First-principles data

compound; case; method; remark; result
thermal ALD recipe for Ru on Ru(0001) (Ru(acac)3 dose, purge, O3 dose, purge); doses: 10 Pa for 2 s then 100 Pa for 10 s, with 5 s purges, acac: acetylacetonate; a mean-field microkinetic model on optB88-vdW//rev-vdW-DF2 (worse than guessing on published processes); "this model missed its lab check; the model has no sink for the precursor's carbon, so any that stays limits growth; no growth of Ru, with solid RuO2 favoured; that may be false, as this functional puts deposition too far uphill"; net Ru growth per cycle (100 °C) 0.00 atoms/nm²
three-step RuH2(PF3)4/SiHCl3/H2 thermal ALD process for RuSi on Ru/Si-terminated RuSi(110) (CsCl structure); doses: 10 Pa for 2 s then 100 Pa for 10 s then 100 Pa for 10 s, with 5 s purges; a mean-field microkinetic model on optB88-vdW//rev-vdW-DF2 (worse than guessing on published processes); "this model missed its lab check; growth from the precursor alone may be false; some by-products' volatility is assumed; self-limited growth, off the film's composition, with solid RuP favoured; not yet steady"; "net Ru growth per cycle (100 °C) 0.62 atoms/nm²; net Si growth per cycle (100 °C) 0.058 atoms/nm²"